Task: estimate the scalar-relativistic r²SCAN result for an isolated neutral Ti–Co atom pair (lowest electronic state found, the interaction energy over the bare nuclei's repulsion) (remark: not checked against measurements; r2SCAN's free Ti atom has a configuration that isn't the lowest in CCSD(T); r2SCAN's free Co atom has a configuration that isn't the lowest in CCSD(T)).
Answer: V(r)/[Z₁Z₂e²/(4πε₀r)] at a separation of 1.4 Å 0.000236, V(r)/[Z₁Z₂e²/(4πε₀r)] at a separation of 1.5 Å -0.000156 and V(r)/[Z₁Z₂e²/(4πε₀r)] at a separation of 1.6 Å -0.000368

Q: What does r²SCAN+rVV10 give for polar orthorhombic (Pca21) HfO2 with Y on 6.25% of the cation sites and Nb on 6.25% of the cation sites (stress-free, one quasi-random Hf28Y2Nb2O64 cell)?
A: The average AIM (Bader) charge of Y is 2.25 e, the average AIM (Bader) charge of Hf is 2.73 e, the average AIM (Bader) charge of Nb is 2.88 e and the average AIM (Bader) charge of O is -1.35 e.

Q: What does RPBE//r²SCAN+rVV10 give for the etch step *HfBr2 + HBr(g) → *HfBr2-Br + H (on 1 O) (HBr splitting its H-Br bond; once the site has reacted with 2 HBr) on clean m-HfO<sub>2</sub>(001) (1.06 nm² cell) (remark: not checked against measurements; the surface is metastable, as it has a lower form)?
A: The forward activation barrier starting from the adsorbed reactant is 0.18 eV, the energy of the transition state relative to the isolated reactants is 0.29 eV and the largest cumulative energy rise between any state and a later one on the reaction pathway is 0.29 eV.

Q: What does RPBE//rev-vdW-DF2 give for Ru(CF<sub>3</sub>C(O)CC(CF<sub>3</sub>)O)(ads) on Ru(0001) (remark: the same calculation in rev-vdW-DF2 missed its lab check)?
A: The E<sub>form</sub> (ref. Ru(s), H<sub>2</sub>O(g), CH<sub>4</sub>(g), HF(g), H<sub>2</sub>(g)) is 12.92 eV.

Task: estimate the r²SCAN result for a ruthenium antisite on the aluminum site in RuAl (space group Pm-3m).
Answer: relaxation volume in a 108-site supercell 2.4 Å3, Bader charge of the Ru antisite atom 0.07 e and local magnetic moment on the Ru antisite atom 1.42 μB

Q: What does r²SCAN+rVV10 give for tricarbonyl(1,3-cyclohexadiene)ruthenium adsorbed on bare Co(0001) (coverage 1.19 per nm², intact)?
A: The adsorbate net charge from Bader analysis is -1.63 e, the Φ(with adsorbate) − Φ(without adsorbate) is -1.08 eV and the adsorbate spin magnetic moment from Hirshfeld partitioning (absolute value) is 0.40 μB.

Q: What does B3LYP-D4/C-PCM with 12 explicit outer waters give for [Co(SO<sub>4</sub>)<sub>2</sub>(H<sub>2</sub>O)<sub>4</sub>]2− in water (octahedral, quartet, ligand bound by 2 sulfuryl O; ligand, in any protonation state: sulfate)?
A: The mean bond length from Co to the ligand's sulfuryl O is 2.104 Å, the average Co–O<sub>w</sub> bond distance is 2.148 Å, the H-bond count with outer waters (solute as donor) is 4 and the no. of H-bonds accepted from outer H₂O is 10.

Q: What does LAK ΔSCF on r²SCAN geometries give for a-InGaZnO (In:Ga:Zn = 5:1:6) (defect-free, quenched sample 4) (remark: such values missed their lab check; a learned potential made the glass)?
A: The mean O 1s − In 3d core-level binding energy difference minus that of crystalline In<sub>2</sub>O<sub>3</sub> is -0.06 eV, the shift in the mean binding-energy separation (O 1s minus Ga 2p) with respect to crystalline β-Ga<sub>2</sub>O<sub>3</sub> is -0.50 eV and the mean O 1s − Zn 2p core-level binding energy difference minus that of crystalline ZnO is -0.50 eV.

Q: What does harmonic transition-state theory on rev-vdW-DF2 give for the loss of one H atom from adsorbed Ir(CH<sub>2</sub>CHCH<sub>2</sub>) to the Ir(211) surface, leaving Ir(CH<sub>2</sub>CHCH)* and H* (remark: this method missed its lab check on barriers)?
A: The log10 of the forward rate coefficient in s⁻¹ at 200 °C is 9.0, the log10 of the forward rate coefficient in s⁻¹ at 300 °C is 9.7, the log10 of the forward rate coefficient in s⁻¹ at 400 °C is 10.2 and the log10 k<sub>b</sub> (s⁻¹ per site, unit coverages) at 300 °C is 5.8.

Q: What does ωB97M-V/SMD//B3LYP-D4 give for the aqueous cleavage of the Si-Cl bond of SiCl3-Cl by HF2⁻ (3 further explicit waters, etchant at 1 mol/L, associative path) (remark: this method missed its lab check; the change with temperature is unreliable)?
A: The Δ‡G at 80 °C (greatest increase from the reactants or any preceding local minimum) is 50.9 kJ mol⁻¹ and the log10 of the Eyring rate constant per bond (s⁻¹) at 80 °C and 1 M etchant is 5.3.

Q: What does transition-state theory on optB88-vdW//r²SCAN+rVV10 give for the reaction N-H* + Hf(MeCp)2Me2 → N-Hf(MeCp)Me2* + MeCpH (Hf(MeCp)2Me2 = dimethylbis(methylcyclopentadienyl)hafnium) on AlN(0001) with a mixed 3:1 NH<sub>2</sub>:NH<sub>3</sub> termination, one group on every top Al atom (1.00 nm² cell, gas at 10 Pa) (remark: r2SCAN+rVV10 missed its lab check on sticking probabilities; a higher saddle may lie on the way; a lower path may exist; crowded by its periodic images; the polar slab has an unscreened field; with estimated vibrations)?
A: The log10 k<sub>fwd</sub> (k<sub>fwd</sub> in s⁻¹, adsorbed reactant) at 250 °C is -12.1.

Task: estimate the DD-RSH-CAM result for magnesium in an interstitial position in α-MoTe<sub>2</sub> (remark: a further charge may be stable; a lower state may be missing; this method missed its lab check).
Answer: highest stable charge q 2 e and lowest stable charge state 0.00 e

Task: estimate the r²SCAN result for a Ga atom (bonded to 4 O; 3.69 Å from the defect) at an O vacancy holding two H (charge 0; as two H on metals; the missing O was bonded to 2 Ga and 1 Zn; nearest metals Ga at 1.8 Å, Zn at 1.9 Å, Ga at 2.2 Å, Zn at 3.2 Å and Ga at 3.2 Å) in amorphous Ga-Zn oxide (Ga:Zn = 1:1) (remark: not checked against measurements; a learned potential made the glass; with the core hole its sign may differ).
Answer: initial-state Ga 1s binding energy relative to the average for gallium in the defect-free film 0.06 eV and Ga 1s BE shift (initial state only, same atom, defective minus pristine) -0.29 eV

Task: estimate the r²SCAN ΔSCF result for a Ti atom (bonded to 4 N at 1.98 to 2.11 Å and 1 O at 2.22 Å; 3.4 Å from the defect's centre; in the electrode's outer plane against the amorphous HfO2) at Al on N's site (2.3 Å into the amorphous HfO2 from the electrode's outer plane) in a stack of junction of amorphous HfO<sub>2</sub> and amorphous SiO<sub>2</sub> between TiN(001) slabs with its oxygen content raised by 1.7 atoms per square nanometer (remark: atoms' shifts narrowly missed their lab check; one small model of the interface; includes a wider rearrangement of the stack; atoms move off their sites).
Answer: Ti 2p core-level shift relative to the same atom in the defect-free structure -0.63 eV

Task: estimate the PBEsol on HSE06 geometries result for copper substituting for aluminum in alpha-Al<sub>2</sub>O<sub>3</sub> (space group R-3c) (charge -1, spin 1/2, about C1 symmetry).
Answer: total aluminum spin population 0.01 electrons, total copper spin population 0.63 electrons and total oxygen spin population 0.36 electrons

Q: What does scalar-relativistic CCSD(T) give for an isolated neutral Ni–Au atom pair (lowest electronic state found, head-on collision, by centre-of-mass energy) (remark: not checked against measurements)?
A: The distance of closest approach at 1 eV is 1.846 Å, the distance of closest approach at 3 eV is 1.756 Å, the distance of closest approach at 10 eV is 1.585 Å, the distance of closest approach at 30 eV is 1.371 Å and the distance of closest approach at 100 eV is 1.110 Å.

Q: What does r²SCAN-D4/SMD//B3LYP-D4 with no outer waters give for the aqueous conversion of [Cd(H3SiO4)(H2O)5]⁺ (octahedral, singlet, ligand bound by 1 O, protonated at O ×3) to [Cd(H3SiO4)(H2O)4]⁺ (trigonal bipyramidal, singlet, ligand bound by 1 O, protonated at O ×3) (balanced by liquid water; ligand, in any protonation state: silicate) (remark: not checked against measurements)?
A: The standard ΔG at 25 °C is 10.9 kJ mol⁻¹.

Q: What does ωB97M(2)//PBE0-D3(BJ) give for gaseous ScI (remark: a ground state's spin is unsure)?
A: The E(triplet) − E(singlet) is -12.0 kJ mol⁻¹.

Q: What does r²SCAN+rVV10 give for the reaction N-H* + CoCp2 → N-Co(C5H5)* + CpH (first ligand exchange) on β-Si3N4(0001) with 6.0 NH2 and 6.0 NH per nm² (1.50 nm² cell) (remark: its electronic state is in doubt)?
A: The change in zero-point energy from the separated reactants to the separated products is -0.06 eV.

Q: What does scalar-relativistic r²SCAN give for an isolated pair of neutral V and Hg atoms (lowest electronic state found, positive if the Hg end is positive)?
A: The electric dipole moment at an internuclear distance of 0.3 Å is 1.36 D, the electric dipole moment at an internuclear distance of 0.35 Å is 1.56 D, the electric dipole moment at an internuclear distance of 0.4 Å is 2.37 D, the electric dipole moment at an internuclear distance of 0.45 Å is 2.63 D, the electric dipole moment at an internuclear distance of 0.5 Å is 2.54 D and the electric dipole moment at an internuclear distance of 0.6 Å is -3.29 D.

Q: What does transition-state theory on rev-vdW-DF2//r²SCAN+rVV10 give for the reaction [C6H17N2Si]* + Ru(tmm)(CO)3 → [C6H17N2Si]Ru(tmm)(CO)2* + CO (Ru(tmm)(CO)3 = tricarbonyl(trimethylenemethane)ruthenium) at a full inhibitor layer of bis(dimethylamino)dimethylsilane (bound by SiMe2(NMe2)2 → SiC6H17N2* + ½ H2; 2.0 per nm²) on bare molybdenum(110) (1.54 nm² cell, gas at 10 Pa) (remark: not checked against measurements; an upper limit; from a constrained structure, not a true saddle; the true top may be higher; with estimated vibrations)?
A: The log10 k<sub>fwd</sub> (k<sub>fwd</sub> in s⁻¹, adsorbed reactant) at 250 °C is -5.8.

Q: What does GGA-PBEsol give for the band of the Si-O stretch of OH bonded to Si (mixed with the motion of the slab's own bonds; symmetric Si-O stretch of OH bonded to Si; 4 modes per cell) at the reacting site before the step O-H* + HfCl4 → O-HfCl3* + HCl on amorphous SiO2 with 4.1 OH per nm² (1.5 nm² cell) (remark: not checked against measurements; one small patch, and a learned potential made the glass)?
A: The IR intensity per cell with the field normal to the surface is 210 km/mol.

Task: estimate the DD-PBE0 on r²SCAN+rVV10 geometries result for SrHfO<sub>3</sub> perovskite ((001) film at -3% biaxial strain, space group I4/mcm) (remark: not checked against measurements).
Answer: calculated VBM–CBM gap 6.3 eV

Task: estimate the rev-vdW-DF2//r²SCAN+rVV10 result for bis(acetylacetonato)dicarbonylruthenium adsorbed on amorphous WO<sub>3</sub> with an OH density of 4.1 nm⁻², as a model of native W oxide (1.46 nm² cell) (remark: not checked against measurements; one patch of a glass that a learned potential made).
Answer: adsorption energy for molecular (undissociated) adsorption, negative if favorable -1.05 eV

Q: What does rev-vdW-DF2 give for HCl* on Al/Ni-terminated NiAl(110) precovered with 8.5 O*/nm² (0.94 nm² cell)?
A: The Cl-H bond length of the adsorbed species is 1.30 Å.

Task: estimate the optB88-vdW//rev-vdW-DF2 result for cuprite (Cu<sub>2</sub>O) (remark: not checked against measurements).
Answer: enthalpy of formation at 298 K from solid Cu and O<sub>2</sub> gas at 1 bar (harmonic approximation) -0.527 eV/atom

Q: What does DFT-LDA give for monoclinic (P21/c) ZrO2 with Si on 18.8% of the cation sites (stress-free, one quasi-random Zr26Si6O64 cell) (remark: a more distorted form of the stress-free monoclinic phase is lower)?
A: The average clamped static dielectric constant is 19.3, the smallest principal static relative permittivity, strain-clamped is 16.6, the median principal value of the static relative permittivity tensor, constant strain is 19.6 and the ε<sub>max</sub>^S (static, largest principal value) is 21.8.

Task: estimate the r²SCAN result for the Σ5 (310)[001] symmetric tilt coincidence-site-lattice boundary in CsCl-type IrAl with P occupying the Al site (substituting on the most open Al site, one solute atom per 0.85 nm²) (remark: not checked against measurements).
Answer: solute binding energy relative to a substitutional site in bulk IrAl, negative if bound -1.34 eV

Q: What does r²SCAN+rVV10 give for the reaction SiMe(NMe2)3 → SiMe(NMe2)2* + NMe2* (SiMe(NMe2)3 = tris(dimethylamino)(methyl)silane) on clean TiN(100) surface (1.16 nm² cell) (remark: not checked against measurements)?
A: The reaction energy from the separated reactants to the adsorbed products is -1.24 eV.

Q: What does r²SCAN give for In-doped wurtzite GaN with In on 33.3% of cation sites ((0001) film at -3% biaxial strain, one quasi-random Ga32In16N48 cell) (remark: not checked against measurements)?
A: The lattice constant a is 3.204 Å and the unit-cell dimension along the c axis is 5.457 Å.

Q: What does PBEsol ΔSCF on HSE06 geometries give for a Ga atom (bonded to 5 O at 1.84 to 2.26 Å; 1.8 Å into the amorphous InGaZn4O7 from the interface) in a stack of a-HfO<sub>2</sub>/a-InGaZn<sub>4</sub>O<sub>7</sub> stack (remark: atoms' shifts narrowly missed their lab check; one small model of the interface)?
A: The ΔE<sub>B</sub>(Ga 2p) referenced to the average line position inside the a-InGaZn<sub>4</sub>O<sub>7</sub> layer is -0.40 eV, the initial-state Ga 2p CLS (vs. a-InGaZn<sub>4</sub>O<sub>7</sub> interior average) is -0.39 eV and the electronic relaxation contribution to the Ga 2p BE shift from the average over interior gallium atoms of the amorphous InGaZn<sub>4</sub>O<sub>7</sub> is -0.01 eV.

Q: What does r²SCAN-D4//ωB97X-D3(BJ) give for the gas-phase dissociation Al(iBu) → Al + iBu (remark: not checked against measurements)?
A: The bond dissociation energy D_0 is 2.54 eV.